Computed values

Formula	Symmetry	System	Theory	Remark	Result
reaction Ti(CH3)2Cp2* → Ti(cyclo[CCHCHCHCH])(CH3)2(Cp)* + H* on Al-terminated Al3Ti(110) precovered with 2.7 CH3CH(CH2)CH3 per nm²	-	lateral cell area: 1.87 nm²	RPBE//rev-vdW-DF2	the program warned about an electronic state; an adsorbed state may be short-lived; it may split as it lands; the barrier may be too high, as the path starts above the reactants' lowest state; the reactant is unbound in this method, so this means little	activation barrier relative to the adsorbed reactant 2.10 eV
gaseous SMe	-	-	PBE0-D3(BJ)	-	d_S-C (central atom-ligand bond) 1.782 Å; IAO charge on the central S 0.01 e; q(S) of the central atom from Bader analysis -0.02 e
Y-for-Al substitution at the (21-30) 180° domain wall of wurtzite-structure AlN	-	IDB* domain wall, kink-to-kink distance 2½ cells, step carried by the kinks already present, charge state q = 0, planar defect density of 1 per 123 Å² of wall	PBEsol on r2SCAN+rVV10 geometries	not checked against measurements	defect binding energy at the domain wall, where positive values favour binding 0.100 eV; absolute value of the defect energy difference between the two domains 0.000 eV
Hf0.5Zr0.5O2 in the polar orthorhombic Pca2_1 structure with La replacing 12.5% and Ge replacing 6.25% of the cations, charge-balanced by vacancies on 3.12% of the O sites	-	at zero stress, single quasirandom Hf13Zr13La4Ge2O62 supercell without domain walls, tensor axes: 1 long axis, 3 along P (P = 0 in fluorite)	HSE06	not checked against measurements; the polar phase is strongly distorted	piezoelectric tensor component d33 -1.0 pm/V; piezoelectric tensor component d31 -1.7 pm/V; piezoelectric tensor component d32 -0.6 pm/V; piezoelectric tensor component d15 5.6 pm/V; piezoelectric tensor component d24 20.1 pm/V; d33,f of a substrate-clamped film along the c axis -1.73 pm/V
addition WOCl4(g) + CH3OH(g) → W(CH3O)(OH)Cl4(g)	-	-	ωB97X-D3(BJ) (ωB97X-V for some structures)	-	molar activation entropy from infinitely separated reactants along the singlet reaction path at 1 bar and 298 K -165.9 J/(mol K); change in zero-point energy on going from the free reactants to the singlet transition state -5.3 kJ/mol
isolated system of one neutral selenium atom and one neutral mercury atom	-	state: lowest found, energy reference: free atoms	scalar-relativistic LDA	not checked against measurements	interaction energy at a separation of 0.35 Å 9307.1 eV; interaction energy at a separation of 0.4 Å 6416.4 eV; interaction energy at a separation of 0.45 Å 4528.7 eV; interaction energy at a separation of 0.5 Å 3224.2 eV; interaction energy at a separation of 0.6 Å 1708.1 eV; interaction energy at a separation of 0.7 Å 979.2 eV
InGaZnO4	P2/m	N on O's site next to a vacancy of In, Ga and Zn ordered in rows, charge 0, spin 1, on the In site with 6 O at a mean 2.19 Å and the O site with 1 Ga and 3 In at a mean 2.15 Å, about C1 symmetry, nucleus: In with 5 O at 2.10 to 2.24 Å and 1 N at 2.36 Å, 2.36 Å from the atom with the most spin	HSE06	the isotropic part lacks core polarization	¹¹⁵In HFC tensor principal value closest to zero 137 MHz; principal ¹¹⁵In hyperfine coupling constant of intermediate magnitude 137 MHz; principal ¹¹⁵In hyperfine coupling constant of largest magnitude 177 MHz
[SiO2(OH)2]²⁻ + C4H6O5 ⇌ [Si(C4H3O5)(OH)3]²⁻ + H2O in water	-	ligand, in any protonation state: L-malate	PBE0-D3(BJ)/SMD//B3LYP-D4 with 12 explicit outer waters	not checked against measurements, and ωB97M-V/SMD's mean absolute error on binding constants is 1.8 log units	decimal logarithm of the equilibrium constant K at 25 °C 10.1
In2O3 (amorphous)	-	O atom (bonded to 3 In; 3.28 Å from the defect) at interstitial H (charge -1; as a hydroxyl; nearest metals In at 2.5 Å, In at 2.5 Å, In at 2.6 Å, In at 2.8 Å and In at 2.8 Å)	LAK on r2SCAN geometries	such values missed their lab check; a learned potential made the glass; it may ionize in a larger cell; metals trap two of the electrons, and in HSE06 such forms are almost never as stable as charge +1; includes a lasting rearrangement of the glass	¹⁷O quadrupolar coupling constant C_Q 3.65 MHz
ion-pair production in the gas phase (e + FeI(CO) → CO⁺ + FeI⁻ + e)	-	-	PBE0-D3(BJ)//ωB97X-D3(BJ)	not checked against measurements	thermochemical onset at 0 K 14.13 eV
acac adsorbed on Al/Co-terminated CoAl(110)	-	acac: acetylacetonate	rev-vdW-DF2	this method missed its lab check	reaction energy to form it from the gases CH4, H2O and H2 3.47 eV
Σ11 (554)/(-1-18)[1-10] asymmetric tilt grain boundary in bcc W	-	-	r2SCAN	-	closest W-W approach 2.44 Å
first transition state in the aqueous cleavage of the Si-Si bond of SiH2(OH)-Si(GeH3)3 (a cluster model of SiGe) by water	-	3 further explicit waters, in pure water, direct path with no adduct; at this point: Si-O forms, Si-Si breaks and 2 H transfers	ωB97M-V/SMD//B3LYP-D4	-	Si(central)–Si(leaving) Wiberg index 0.48; IAO partial charge of the central Si 1.18 e; leaving Si atom charge (IAO) -0.26 e; Wiberg bond order of the Si–O bond being formed 0.55
gaseous SnMeI2⁻	-	singlet, anion of: diiodo(methyl)tin	ωB97X-D3(BJ)	-	Sn–C distance 2.197 Å; Sn(center)–I(ligand) distance 2.813 Å; angle subtended at Sn by C and I 92 degrees; ∠I–Sn–I 98 degrees
regular Hf-O bond near the a-HfO2/a-InGa3Zn2O8 interface	-	3.0 Å into the amorphous HfO2 from interface 1, total charge 0, reaction: Hf-O + H2 → Hf-H + H-O	r2SCAN	one path at one site in one model; the reactants have a lower arrangement; not checked against measurements	initial-state energy relative to the isolated neutral site and gas-phase H2 1.25 eV
bare α-Al2O3(0001)	-	surface Al atom (bonded to 3 O, and to N of the adsorbate; 0.1 Å above the adsorbate-free surface's top heavy atom) beside intact adsorbed NF3, coverage 0.73 per nm²	r2SCAN+rVV10	at best metastable, as a reacted form is lower	r(Al-O) 1.70 Å; length of the Al-N bond to the adsorbed species 2.15 Å
[WO2(C3H2O4)(OH)(H2O)]⁻ = [WO2(C3H2O4)(OH)2]²⁻ + H⁺ (aqueous)	-	ligand, in any protonation state: malonate	ωB97M-V/SMD//B3LYP-D4 with 12 explicit outer waters plus a DLPNO-CCSD(T) correction found without them	the same calculation in ωB97M-V/SMD missed its lab check; the method's mean absolute error on like measurements is 1.9 log units	acid dissociation exponent at 25 °C 5.1
isolated system of one neutral aluminum atom and one neutral hafnium atom	-	state: lowest found, energy reference: free atoms	scalar-relativistic CCSD(T)	not checked against measurements	interaction energy at a separation of 0.25 Å 8874.8 eV; interaction energy at a separation of 0.3 Å 5618.4 eV; interaction energy at a separation of 0.35 Å 3735.7 eV; interaction energy at a separation of 0.4 Å 2591.8 eV; interaction energy at a separation of 0.45 Å 1851.2 eV; interaction energy at a separation of 0.6 Å 731.8 eV
amorphous In-Ga oxide (In:Ga = 1:2)	-	O atom (neighbours Ga at 1.86 Å (which has 3 O), Ga at 1.88 Å (4 O), In at 2.25 Å (6 O); 2.88 Å from the defect) at an O vacancy (charge +1; the missing O was bonded to 1 In and 2 Ga; nearest metals Ga at 1.8 Å, Ga at 1.9 Å, In at 2.0 Å, Ga at 3.0 Å and Ga at 3.3 Å)	LAK on r2SCAN geometries	not checked against measurements; a learned potential made the glass; this form is never the stable one in HSE06	¹⁷O a_iso -61.0 MHz; principal value of A(¹⁷O) with the smallest magnitude -51.1 MHz; intermediate-magnitude principal value of the ¹⁷O hyperfine tensor -51.5 MHz; principal ¹⁷O hyperfine coupling constant of largest magnitude -80.3 MHz
substitutional nitrogen impurity (N_O) in an amorphous oxide of In and Zn in the atomic ratio 1:1	-	O site, original bond lengths 1.93 Å (Zn) and 2.11, 2.13, 2.62 Å (In)	r2SCAN	a learned potential made the glass; not checked against measurements, and a related check on crystals missed; one site in one model	(+/-) defect level above the top of the valence band 0.35 eV
the reaction Ti(N(CH3)2)Cl* → TiCl* + N(CH3)2* on Si-terminated C49-TiSi2(021) (axes a < c < b)	-	-	r2SCAN+rVV10//rev-vdW-DF2	this method puts whole depositions too far uphill	reaction energy for separately adsorbed reactants and products -0.21 eV
thermal ALD process for MoSi2 with MoI4 as the first precursor and SiH3N(CH3)2 as the second reactant on Si-terminated tetragonal MoSi2(112)	-	doses: 10 Pa for 2 s then 100 Pa for 10 s, with 5 s purges	a mean-field microkinetic model on optB88-vdW//rev-vdW-DF2 (worse than guessing on published processes)	this model missed its lab check; growth from the precursor alone may be false; some by-products' volatility is assumed; saturation is unsure, as dense layers rebuild the surface; unlimited, CVD-like growth from an endless supply of gas, with solid MoI2 favoured; the amount may depend on the film's assumed reach	net Mo atom uptake per ALD cycle at 400 °C 33 atoms/nm²; net Si atom uptake per ALD cycle at 400 °C 65 atoms/nm²
bare Cu(111)	-	reaction Ta(NMe2)5 → C10H29N5Ta* + H* (by C-H scission; Ta(NMe2)5 = pentakis(dimethylamido)tantalum) at a full inhibitor layer of acetylacetone (enol) (bound by Hacac → C5H7O2* + ½ H2; 2.7 per nm²), less one molecule per cell,, 1.48 nm² cell, gas at 10 Pa	transition-state theory on r2SCAN+rVV10	not checked against measurements; an unconfirmed saddle; the inhibitors move aside, over an unknown barrier; with estimated vibrations	Arrhenius Ea of the reaction from the adsorbed state at 250 °C 0.59 eV; log10 A (s⁻¹), reaction from the adsorbed state, 250 °C 14.1; base-10 logarithm of the unimolecular rate constant from the adsorbed state in s⁻¹ at 250 °C 8.5; log10 of the reactive sticking coefficient at 250 °C -2.2
the gas-phase dissociative ionization e⁻ + VCl3(SH) → VCl2(SH)⁺ + Cl + 2 e⁻	-	-	PBE0-D3(BJ)//ωB97X-D3(BJ)	not checked against measurements; the double hybrid and the other functionals disagree	thermochemical onset at 0 K 12.11 eV
c-AsB	-	Zr_B defect, defect charge +1, Zr in a relaxed off-site position, scattering by free carriers excluded, 1e20 defects per cm³	HSE06 (partly with r2SCAN force constants) + T-matrix and Boltzmann transport	the same calculation in r2SCAN missed its lab check on dopants that give free carriers; from a small supercell, whose images affect the defect strongly	average rate of phonon scattering by defects at 1.5 THz from bond-stiffness changes alone 0.71 ns⁻¹; average rate of phonon scattering by defects at 2 THz from bond-stiffness changes alone 2.5 ns⁻¹; average rate of phonon scattering by defects at 3 THz from bond-stiffness changes alone 20 ns⁻¹; average rate of phonon scattering by defects at 4 THz from bond-stiffness changes alone 160 ns⁻¹; average rate of phonon scattering by defects at 6 THz from bond-stiffness changes alone 93 ns⁻¹; average rate of phonon scattering by defects at 8 THz from bond-stiffness changes alone 89 ns⁻¹
8-formula-unit anatase TiO2 supercell with 5 Ge substituted for Ti	-	single stress-free SQS cell, P2, axes as in undistorted anatase, a ≤ b	PBEsol on r2SCAN+rVV10 geometries	this method missed its lab check	high-frequency dielectric constant along a 4.91; ε∞ along b 4.91; high-frequency dielectric constant along c 4.99
BN	F-43m	interstitial Ta	r2SCAN with HSE06 band edges	a lower state may be missing; not converged with the cell's size; an unsure finite-size correction; a charge may not be stable	zero-phonon energy for electron capture at a centre of charge +2 3.77 eV; Franck–Condon relaxation energy on electron trapping by the +2 charge state 1.52 eV; avg. phonon energy (e⁻ capture at q = +2) 58 meV; lower bound on the Huang–Rhys factor S for electron capture in charge state +2 26.2; classical energy barrier to non-radiative electron capture by the defect in charge state +2 0.83 eV; PL FWHM (300 K, electron capture, initial charge +2) 0.78 eV
amorphous Si3N4 with 4.3 NH2 and 4.3 NH per nm²	-	Mo(CO)6 adsorbed on a full inhibitor layer of pivalic acid (bound by tBuCOOH + NH2* → C5H9O2* + NH3; 3.4 per nm²), 1.16 nm² cell	optB88-vdW//r2SCAN+rVV10	not checked against measurements; one patch of a glass that a learned potential made; the slab has a lower form	adsorption energy of the intact molecule, negative when bound -0.50 eV
reactant complex of the gas-phase ligand exchange Rh(C2H4)2Cp + AlH3 → RhH(C2H4)2 + AlH2Cp	-	spin-zero state	PBE0-D3(BJ)//ωB97X-D3(BJ)	not checked against measurements	H(298 K) − ΣH(free reactants, 298 K) -71.2 kJ/mol
the gas-phase reaction TaCl4(NHMe) → TaCl4 + NHMe	-	-	PBE0-D3(BJ)	-	length of the Ta-N bond to the dissociating ligand before dissociation 1.933 Å; total WMBO to the leaving ligand 1.18; relaxed force constant of the bond that breaks 387 N/m; net Bader charge on the leaving group in the reactant -0.38 e; electronic bond dissociation energy without fragment relaxation 414 kJ/mol
initially bare m-ZrO2(-111) after adsorption of 1.5 HCl/nm²	-	A = 1.33 nm² per surface cell	r2SCAN+rVV10	from a provisional projection	mean ICOHP of the intact Zr–O back bonds before modification, for surface Zr bonded to 1 Cl of the added atoms -4.45 eV; final-state average ICOHP of the unbroken back bonds to O of surface Zr atoms having 1 added Cl neighbors -3.95 eV
polar orthorhombic (Pca21) HfO2 with Sc on 12.5% of the cation sites and compensating vacancies on 3.12% of the O sites	-	zero stress, one Hf28Sc4O62 special quasirandom structure (SQS)	r2SCAN	not checked against measurements	cell length a 5.220 Å; b-axis length 5.041 Å; cell parameter c 5.070 Å